DFT results

amorphous-phase InGaZnO4, O atom (neighbours Ga at 1.86 Å (which has 4 O), Zn at 2.02 Å (4 O), In at 2.19 Å (5 O), In at 2.26 Å (6 O); 2.57 Å from the defect) at an O vacancy (charge 0; the missing O was bonded to 2 In, 1 Ga and 1 Zn; nearest metals In at 2.1 Å, Zn at 2.2 Å, In at 2.3 Å, Ga at 2.4 Å and Zn at 3.3 Å), broadening width 1 eV, energies corrected to reproduce the experimental peak in ZnO by r²SCAN with half a core hole (remark: not checked against measurements; a learned potential made the glass) -> maximum cross-section σ_max of the 1st of 3 O K-edge absorption peaks 1.17 Mb, maximum cross-section σ_max of O K-edge absorption peak 2 of 3 0.95 Mb, peak absorption cross section σ_peak at the oxygen K edge (3rd peak out of 3) 0.82 Mb